PdAuZn in I4mm, +0.75% (001) biaxial strain
functional: DFT (LDA)
calculated band-gap energy: 0.00 eV

ZnPdNiIn in F-43m
functional: HSEsol
mean density of states in a window of roughly ±0.2 eV centred on EF: 0.331 states/eV per atom
mean carrier speed at the Fermi energy: 10.41 10⁵ m/s

Pt3SSe2Te3 in P3m1
functional: HSEsol+SOC
remark: doubtful
mean density of states in a window of roughly ±0.2 eV centred on EF: 0.242 states/eV per atom

BiTeS in C2/m
functional: DFT (LDA)
bulk modulus: 39 GPa

Cu6MgAl in Fm-3m, with the lattice vectors of Pt6MgAl
functional: HISS+SOC
calculated band-gap energy: 0.00 eV

K2CdZrO4 in I-4
functional: DFT (LDA)
lowest zone-centre optic mode frequency (negative when imaginary): 91.41 cm-1

Ta2NbC3 in Immm
functional: DFT-PBEsol
bulk modulus: 337 GPa

TaW3 in P4/mmm
functional: r2SCAN+rVV10
calculated band-gap energy: 0.00 eV

Cu2CdI4 in I-42m
functional: MS2
mh* (harmonic average over directions): 0.736 m_0

RuGa2 in Fddd, +0.75% (001) biaxial strain
functional: WC
mean atomic volume: 14.2 Å³/atom

In2Al5P3As4 in R3m, [0001] axis strained by -4.5%, remaining dimensions unchanged
functional: DFT (LDA)
calculated smallest direct gap: 1.428 eV

Zr2AgCu in P4mm
functional: DFT-r2SCAN
electron-phonon resistivity at 300 K: 18.4 micro-ohm cm

TaIr in Cmcm
functional: MACE-MPA-0 (machine-learned potential)
remark: without LO-TO splitting
highest optical phonon frequency at Γ: 134 cm-1

Sn8GeSi in I-4
functional: DFT-r2SCAN
remark: without LO-TO splitting
highest optical phonon frequency at Γ: 324 cm-1

CdB2TiO6 in R-3
functional: DFT-PBEsol
remark: without LO-TO splitting
highest optical phonon frequency at Γ: 1200 cm-1

RbHS in I4/m
functional: DFT-PBEsol
remark: without LO-TO splitting
highest optical phonon frequency at Γ: 2296 cm-1

MgPbZnSe3 in P3m1
functional: DFT-HSE06
calculated smallest direct gap: 2.043 eV

Ca2HgP2 in I4/mmm
functional: BLYP
ΔEf: -0.97 eV atom⁻¹

Sn3GeC4 in Amm2
functional: DFT-PBEsol
highest Γ-point phonon frequency of the simulation cell: 716.6 cm-1
mixing enthalpy with respect to P42/mnm GeC and P42/mnm SnC: 42.91 meV atom⁻¹

Ta3W2 in I4/mmm
functional: r2SCAN-L
mean atomic volume: 17.2 Å³/atom

SnTe in R-3m, -0.75% (0001) biaxial strain
functional: optB88-vdW
lowest zone-centre optic mode frequency (negative when imaginary): 39.59 cm-1

MnCoNi4 in Pmm2
functional: DFT-PBEsol
mean density of states in a window of roughly ±0.2 eV centred on EF: 1.493 states/eV per atom
near-EF spin polarization: -12.22 %
modulus of rigidity (Hill average): 104.2 GPa
E_VRH: 261.8 GPa
largest local magnetic moment (spin contribution): 2.325 μ_B
νH: 0.256

TiRhCu2 in P4/mmm
functional: SCAN
mean density of states in a window of roughly ±0.2 eV centred on EF: 0.879 states/eV per atom
mean carrier speed at the Fermi energy: 2.512 10⁵ m/s

TiCuIn in P63/mmc
functional: DFT-PBEsol
bulk modulus: 121 GPa

InP, +1% (110) biaxial strain
functional: GLLB-SC
calculated band-gap energy: 1.19 eV
expt.: unstrained InP (F-43m): band gap 1.35 eV (300 K)

In2AlN3 in Fmm2
functional: PET-OMAD-S (machine-learned potential)
mean atomic volume: 11.5 Å³/atom

VCr2W3Pt6 in C2/m
functional: DFT-PBEsol
net magnetic moment μ: 0.27 μB per atom

Sr2GeO4 in Ama2, -1% (010) biaxial strain
functional: rigid-ion Morse (force field)
mean atomic volume: 16.2 Å³/atom

AgInZrTe3 in P21/m
functional: HSE12
calculated band-gap energy: 0.52 eV

Sc3GeSe2 in Immm, under uniaxial strain of +3% in the [100] direction
functional: DFT-PBEsol
remark: without LO-TO splitting
highest optical phonon frequency at Γ: 258 cm-1

Mn2RhIn in F-43m
functional: r2SCAN+rVV10
remark: not the ground state
calculated band-gap energy: 0.00 eV

VAl in P21/m
functional: DFT (LDA)
calculated band-gap energy: 0.00 eV